First-principles data

TASK on r2SCAN geometries gives the inclusion of four cubically stacked layers on (0001) in hexagonal InAs (indium arsenide) in P6$_3$mc (both interfaces combined, period 57 Å) (remark: not checked against measurements; a shift away from the gap comes only from the repetition) a theoretical band-gap shrinkage of 0.023 eV, a valence-band offset relative to the perfect crystal (positive when the edge is higher) of -0.004 eV and a conduction-band-edge shift with respect to the defect-free crystal, ΔE$_{CBM}$ of -0.027 eV.
GGA-PBEsol gives polar orthorhombic (Pca21) HfO2 with La on 6.25% of the cation sites, Si on 3.12% of the cation sites and compensating vacancies on 1.56% of the O sites (stress-free, one quasi-random Hf29La2SiO63 cell, single domain, axis 1 the long one and 3 along the polarization as counted from fluorite) (remark: not checked against measurements; a more distorted form of the stress-free polar phase is lower) a piezoelectric strain coefficient d$_{33}$ of -1.9 pm/V, a piezoelectric strain coefficient d$_{31}$ of -2.1 pm/V, a piezoelectric strain coefficient d$_{32}$ of -1.6 pm/V, a piezoelectric strain coefficient d$_{15}$ of -1.0 pm/V, a piezoelectric strain coefficient d$_{24}$ of 10.1 pm/V and a d33,f (clamped film, along c) of -3.22 pm/V.
PBEsol (partly with r2SCAN force constants) + T-matrix and Boltzmann transport predicts that Zr on Ga's site in ZnInGaO4 in R3m (ordered model, charge +1, no free-carrier scattering, 1e20 defects/cm³, averaged over directions) (remark: the same calculation in r2SCAN missed its lab check on dopants that give free carriers; the real, disordered material conducts heat much less well) has a phonon thermal conductivity at 300 K with the defect's mass mismatch but unchanged force constants of 23.0 W/m-K.
scalar-relativistic ωB97M-V predicts that an isolated Co⁰–Lu⁰ atom pair (lowest state found, head-on (180° c.m. scattering), c.m. energies) (remark: not checked against measurements) has a distance of closest approach r$_0$ at E = 1000 eV of 0.634 Å and a distance of closest approach r$_0$ at E = 3000 eV of 0.4606 Å.
scalar-relativistic Hartree-Fock predicts that an isolated pair of neutral H and Ru atoms (lowest electronic state found, head-on collision, by centre-of-mass energy) (remark: not checked against measurements) has a distance of closest approach r$_0$ at E = 1 eV of 1.216 Å, a distance of closest approach r$_0$ at E = 3 eV of 1.109 Å, a distance of closest approach r$_0$ at E = 10 eV of 0.923 Å, a distance of closest approach r$_0$ at E = 30 eV of 0.724 Å, a distance of closest approach r$_0$ at E = 100 eV of 0.515 Å and a distance of closest approach r$_0$ at E = 300 eV of 0.3435 Å.
B3LYP-D4/C-PCM predicts that the first transition structure in the reaction where H$_3$PO$_4$ cleaves the Si–N bond of Si(NH$_2$)$_3$–NHSiH$_3$ (a molecular model of silicon nitride) in water (3 further explicit waters, etchant at 1 mol/L, associative path; at this point: Si-O forms) has a Si–N(leaving group) distance of 1.708 Å, an imaginary frequency magnitude of 81 cm-1, an interatomic distance r(Si-O) for the developing bond of 2.310 Å and an angle between the forming bond and the leaving-group bond of 76 degrees.
RPBE-D3//r2SCAN+rVV10 predicts that H2O adsorbed on Ge(100)-(2×1), with one OH and one H on each dimer, and every OH on the same side of the row (coverage 0.78 per nm², intact) (remark: not checked against measurements) has an adsorbate binding energy E$_b$ (more negative = stronger binding) of -0.58 eV.
ωB97M-V//ωB97X-D3(BJ) predicts that the ionizing electron–Pt(CO)$_3$ collision producing Pt(CO)$_2$ + CO⁺ + 2e in the gas phase (remark: not checked against measurements) has a thermochemical threshold at 0 K of 15.13 eV.
r2SCAN-D4//ωB97X-D3(BJ) gives bond scission in a free P(SH)$_2$ molecule to form P(SH) and SH (remark: not checked against measurements; a ground state's spin is unsure) a bond dissociation energy (BDE) at 0 K of 2.75 eV.
PBEsol on r2SCAN geometries predicts that an interstitial Ru solute atom in organically modified silicate glass (SiCOH) with two methyl groups to every three Si (charge 0 e, most stable site in each amorphous cell, cell-averaged) (remark: not checked against measurements; the glass is a bond-switching model) has a solution energy with bulk ruthenium as the reference state of 4.32 eV and a dissolution energy with respect to a free Ru atom of -3.45 eV.
HSE06 on r2SCAN geometries predicts that an O atom (bonded to 1 In and 3 Zn; 3.98 Å from the defect) at an O vacancy holding two H (charge 0; as two H on metals; the missing O was bonded to 1 In and 2 Zn; nearest metals Zn at 2.2 Å, In at 2.2 Å, Zn at 2.4 Å, In at 2.9 Å and Zn at 3.2 Å) in amorphous phase of In-Ga-Zn-O with 2:1:3 cation stoichiometry (remark: such values missed their lab check; a learned potential made the glass) has a C_Q(¹⁷O) of 4.51 MHz.
scalar-relativistic r2SCAN predicts that an isolated Ti⁰–I⁰ atom pair (state: lowest found, ratio: interaction energy / unscreened nuclear repulsion energy) (remark: not checked against measurements; r2SCAN's free Ti atom has a configuration that isn't the lowest in CCSD(T)) has a screening function at an interatomic distance of 1.6 Å of 0.00152, a screening function at an interatomic distance of 1.8 Å of 0.000578, a screening function at an interatomic distance of 2 Å of 2.28e-05, a screening function at an interatomic distance of 2.2 Å of -0.000298 and a screening function at an interatomic distance of 2.4 Å of -0.000470.
HSE06 predicts that a complex of hydrogen at an interstitial site and a carbon-on-silicon substitution in beta-Si$_3$N$_4$ (charge 0, spin 1/2, about Cs symmetry, nucleus: Si with 4 N at 1.73 Å, 4.87 Å from the atom with the most spin, mean of 2 alike) (remark: this charge is never the stable one; the isotropic part lacks core polarization) has a smallest-magnitude principal value of the ²⁹Si hyperfine tensor of -2.81 MHz, an intermediate-magnitude principal value of the ²⁹Si hyperfine tensor of -2.91 MHz and a ²⁹Si principal hyperfine coupling constant of largest magnitude of -3.66 MHz.
ωB97M-V/C-PCM//B3LYP-D4 predicts that the aqueous cleavage of the Si-H bond of Si-H at a corner of a ten-atom cage cut from silicon and capped with H, as on a (111) face (a cluster model of silicon) by F⁻ (explicit solvation by 3 further H2O, 1 mol dm⁻³ etchant, by an associative mechanism) (remark: this method missed its lab check; the change with temperature is unreliable) has a log10 of the per-bond transition state theory rate in s⁻¹ at 80 °C in 1 M etchant of -9.5.
HSE06 on r2SCAN+rVV10 geometries predicts that polar Pca2₁ orthorhombic ZrO$_2$ ((001) thin film, -1% biaxial misfit strain, collective polarization reversal with the roles of the polar and spacer layers interchanged) (remark: not checked against measurements) has a polarisation switching barrier of 42.6 meV per formula unit.
r2SCAN on r2SCAN+rVV10 geometries gives a C atom (bonded to H, 2 C and Ru; one of 9 alike) of intact adsorbed RuCp2 on bare Si(100) p(2×2) surface with tilted dimers (adsorbed at a surface density of 0.85 × 10¹⁴ per cm²) (remark: partly dissociated, with a bond stretched by over 18%) a Bader charge on C in the ground state of -0.12 e, a final-state Bader charge of C, including the core-hole charge of -1.23 e, a number of electrons gained by the adsorbate on core-hole formation from Bader analysis, which overestimates the charge transfer of 0.27 and a peak-to-peak variation of the initial-state carbon 1s shift among like atoms of 0.59 eV.
r²SCAN predicts that Ga2O3 in C2/m (β-gallia-type structure, axes b < c < a, β = 104°, in biaxial tension in (010), equal strains in the plane, free along its normal) has an average biaxial true stress at 0.8% equibiaxial strain of 2.93 GPa, an average biaxial true stress at 2% equibiaxial strain of 7.11 GPa, an average biaxial true stress at 4% equibiaxial strain of 13.4 GPa and an average biaxial true stress at 6% equibiaxial strain of 18.6 GPa.
HSE06 gives wurtzite-type GaN with erbium substituted on 33.3% of the cation sites (cell and ions relaxed to zero stress, one Ga$_{32}$Er$_{16}$N$_{48}$ SQS cell, single ferroelectric domain) (remark: not checked against measurements) a stiffness matrix element C11 of 248 GPa, a stiffness matrix element C12 of 126 GPa, a stiffness matrix element C13 of 116 GPa, a stiffness matrix element C33 of 220 GPa and a stiffness matrix element C44 of 69 GPa.
PBE0-D3(BJ) gives the gas-phase reaction WEt6 + H2O → WEt5(OH) + C2H6 (remark: not checked against measurements; the barrier from the reactants' complex may be much higher) a ΔH^‡ at 298 K for one step, referenced to isolated reactants of 51.5 kJ/mol and an activation entropy at 298 K and 1 bar for a single step, relative to separated reactants of -156 J/(mol K).
r2SCAN+rVV10//rev-vdW-DF2 predicts that solid Ru(C5H3BrI)(C5H5) (C5H3BrI has SMILES Brc1c[cH-]cc1I) (molecular crystal, space group P212121, 4 formula units per primitive cell, hypothetical packing copied from the Fe analogue) (remark: the same calculation in rev-vdW-DF2 missed its lab check on differences between like compounds) has a static sublimation energy without vibrational contributions of 106.7 kJ/mol and a molar sublimation enthalpy Δ_subH_m(298 K) of 101.9 kJ/mol.
r2SCAN+rVV10 gives w-Al$_{0.75}$Sc$_{0.25}$N with 2.08% of the anion sites occupied by C and 2.08% by O (cell and ions relaxed to zero stress, one Al$_{36}$Sc$_{12}$CN$_{46}$O SQS cell, single ferroelectric domain) (remark: not checked against measurements) a stiffness matrix element C11 of 333 GPa, a stiffness matrix element C12 of 153 GPa, a stiffness matrix element C13 of 128 GPa, a stiffness matrix element C33 of 241 GPa and a stiffness matrix element C44 of 108 GPa.
binary-encounter-Bethe (BEB) theory on Hartree-Fock orbitals with an ωB97M-V threshold predicts that gaseous Hf(NMe2)2(OH) (name: bis(dimethylamido)(hydroxo)hafnium) (remark: not checked against measurements; Hartree-Fock's electronic state may differ from DFT's) has an electron-impact ionization rate constant (Maxwellian EEDF, T$_e$ = 2 eV) of 1.9e-15 m³/s, an electron-impact ionization rate constant (Maxwellian EEDF, T$_e$ = 3 eV) of 8.4e-15 m³/s, an electron-impact ionization rate constant (Maxwellian EEDF, T$_e$ = 5 eV) of 3.8e-14 m³/s and an electron-impact ionization rate constant (Maxwellian EEDF, T$_e$ = 10 eV) of 1.6e-13 m³/s.
scalar-relativistic CCSD(T) predicts that an isolated Cl⁰–Mo⁰ atom pair (unrestricted formalism, lowest electronic state obtained) (remark: unlike r2SCAN's) has an excess of α over β electrons at an interatomic distance of 0.4 Å of 1, an excess of α over β electrons at an interatomic distance of 0.45 Å of 1, an excess of α over β electrons at an interatomic distance of 1.4 Å of 1, an excess of α over β electrons at an interatomic distance of 1.5 Å of 3 and an excess of α over β electrons at an interatomic distance of 1.6 Å of 3.
r2SCAN+rVV10 on rev-vdW-DF2 geometries gives 1H-TaS$_2$ monolayer, free-standing, with one top-side S point vacancy and one Al atom (remark: this method missed its lab check; noisy, as this method makes the sheet falsely magnetic) a binding energy at the most stable site, relative to the free atom (positive = bound) of 3.47 eV, an energy at the penetration transition state, referenced to the free atom of -0.46 eV, a relative energy of the deepest site (zero: adatom on pristine sheet) of -0.07 eV and an energy difference between the penetration transition state and an adatom on the pristine sheet, positive if the transition state is higher of 2.94 eV.